Within LDA, tetragonal (P42/nmc) Hf0.5Zr0.5O2 with Ti on 6.25% of the cation sites (clamped to the polar phase's (111) plane at 0% biaxial strain, in its own lowest orientation, one quasi-random Hf15Zr15Ti2O64 cell) (remark: not checked against measurements) is found to have a mean high-frequency relative permittivity of 5.46.
An O atom (bonded to 2 In and 1 Zn; 3.87 Å from the defect) at interstitial H (charge +1; as a hydroxyl; nearest metals Ga at 2.5 Å, Zn at 2.6 Å, Zn at 2.6 Å, Ga at 2.7 Å and In at 2.7 Å) in amorphous In-Ga-Zn oxide (In:Ga:Zn = 1:1:2) was studied in HSE06 on r2SCAN geometries (remark: such values missed their lab check; a learned potential made the glass), where its ¹⁷O quadrupole coupling constant (C_Q) equals 5.68 MHz.
the gas-phase dissociative ionization e⁻ + WHCl3 → WCl3 + H⁺ + 2 e⁻ was studied in B2GP-PLYP-D3(BJ)//ωB97X-D3(BJ) (remark: not checked against measurements), where its thermodynamic energy threshold E<sub>thr</sub> at 0 K equals 16.38 eV.
the ligand-exchange pathway from WOF<sub>4</sub> + Si<sub>2</sub>H<sub>6</sub> to WH(O)F<sub>3</sub> + SiH<sub>3</sub>SiH<sub>2</sub>F in the gas phase was studied in ωB97X-D3(BJ) (ωB97X-V for some structures), where its Δ‡S at 298 K and 1 bar (singlet PES, referenced to separated reactants) equals -153.2 J/(mol K) and its ZPE(TS) − ΣZPE(isolated reactants) for the singlet path equals 5.3 kJ mol⁻¹.
Within r2SCAN, InAs (F-43m) (in tension along [100], other stresses relaxed) is found to have a tensile stress (true) at 15% extension of 9.14 GPa, a tensile stress (true) at 17.5% extension of 10.7 GPa, a tensile stress (true) at 20% extension of 12.1 GPa, a tensile stress (true) at 22.5% extension of 13.2 GPa, a tensile stress (true) at 25% extension of 14.2 GPa and a tensile stress (true) at 27.5% extension of 14.9 GPa.
Within ωB97M-V//ωB97X-D3(BJ), gaseous TiCl2(OH) (name: dichloro(hydroxo)titanium) is found to have an E(cation, optimized) − E(cation, neutral geometry) of -0.32 eV.
Within ωB97M-V//ωB97X-D3(BJ), gaseous As(SH)3 (name: tris(sulfanyl)arsine) is found to have an As 4p component of the MO hosting the attached electron after geometry relaxation of the anion of 63 %, a S 3p component of the MO hosting the attached electron after geometry relaxation of the anion of 35 % and a r<sub>rms</sub> (added-electron orbital, anion at its optimized geometry) of 2.1 Å.
An O atom (bonded to 3 In and 1 Zn; 3.40 Å from the defect) at an O vacancy holding two H (charge +2; as one H on metal and a hydroxyl; the missing O was bonded to 4 In; nearest metals In at 1.9 Å, In at 2.2 Å, In at 2.3 Å, In at 2.3 Å and Zn at 3.5 Å) in amorphous In-Zn oxide (In:Zn = 1:1) was studied in HSE06 on r2SCAN geometries (remark: such values missed their lab check; a learned potential made the glass), where its ¹⁷O quadrupole coupling constant (C_Q) equals -3.77 MHz.
Within DLPNO-CCSD(T)/CBS//B3LYP-D4 plus ωB97M-V/SMD solvation, the aqueous oxidation of the Si-As bond of SiH2(OH)-AsH2 (a cluster model of arsenic-doped silicon) by HO2⁻ (extra explicit H2O: 3, etchant: 1 mol/L, reaction type: multistep oxidation) (remark: this method missed its lab check) is found to have a Gibbs free energy of the reactant complex relative to the separated reactants at 25 °C of -12.6 kJ mol⁻¹, a Gibbs free energy of the first transition state (Si-O bond formation) relative to the separated reactants at 25 °C of 25.7 kJ mol⁻¹, a Gibbs energy of the addition intermediate at 25 °C measured from the isolated reactants of -5.9 kJ mol⁻¹, a relative free energy ΔG of transition state 2 (H transfer accompanying As–O formation and rupture of Si–As and O–O) at 25 °C with the separated reactants taken as zero of 15.2 kJ mol⁻¹ and a free energy of the product complex with respect to the isolated reactants at 25 °C of -391.3 kJ mol⁻¹.
A Re<sub>Ga</sub> center in GaN (total magnetic moment 1 μB for q = +1 and 0 μB for q = 0) was studied in HISS (remark: such values missed their lab check), where its Franck–Condon energy E<sub>FC</sub> in final charge state +1, from the ground-state geometry of initial charge state 0 equals 0.58 eV, its S (q = +1, from the q = 0 geometry) equals 12, its ħΩ (charge +1, +1/0 configuration coordinate) equals 41 meV, its Franck–Condon energy E<sub>FC</sub> in final charge state 0, from the ground-state geometry of initial charge state +1 equals 0.56 eV, its S (q = 0, from the q = +1 geometry) equals 12 and its ħΩ (charge 0, +1/0 configuration coordinate) equals 40 meV.
gaseous RuI4 (name: ruthenium tetraiodide) was studied in PBE0-D3(BJ)//ωB97X-D3(BJ) (remark: not checked against measurements; probably a little low, as the bonds to iodine come out too short), where its EA_vert equals 3.04 eV.
gaseous MoCpMe (name: (cyclopentadienyl)(methyl)molybdenum) was studied in r2SCAN-D4//ωB97X-D3(BJ), where its quintet–triplet electronic energy gap (E<sub>Q</sub> − E<sub>T</sub>) equals 0.28 eV.
Within binary-encounter-Bethe (BEB) theory on Hartree-Fock orbitals with an ωB97M-V threshold, gaseous TiCl2(OMe)2 (name: dichlorodimethoxotitanium) (remark: not checked against measurements; Hartree-Fock's electronic state may differ from DFT's) is found to have a total electron impact ionisation cross-section at 100 eV of 16.8 Å², a total electron impact ionisation cross-section at 200 eV of 13.7 Å², a total electron impact ionisation cross-section at 500 eV of 8.23 Å² and a total electron impact ionisation cross-section at 1000 eV of 5.03 Å².
The band of the Si-H stretch of SiH bonded to two Ge and Si (one mode per cell) at the reacting site after the step Si2H6(g) → Si2H5* + H* (at the two atoms of one dimer (bare Si and bare Si)) on clean Si0.25Ge0.75(001)-2×1 (2.5 nm² surface cell) was studied in rev-vdW-DF2 (remark: the product may have lower forms), where its d<sub>avg</sub> of the bonds involved in the stretching mode equals 1.508 Å.
Within r2SCAN with HSE06 band edges, a Bi<sub>Pb</sub> center in tetragonal O<sub>3</sub>PbTi (Δμ<sub>i</sub> = 0 for all elements, relative to the elemental phases) (remark: not checked against measurements) is found to have a ΔH<sub>f</sub> (E<sub>F</sub> = E<sub>VBM</sub> + E<sub>g</sub>/2) of 0.25 eV and a lowest-formation-energy charge state at midgap of 1 e.
SiC adsorbed on Si-terminated Mo3Si(110) was studied in r2SCAN+rVV10//rev-vdW-DF2 (remark: the same calculation in rev-vdW-DF2 missed its lab check), where its E<sub>f</sub> [CH<sub>4</sub>(g)/SiH<sub>4</sub>(g)/H<sub>2</sub>(g) reference] equals 1.67 eV.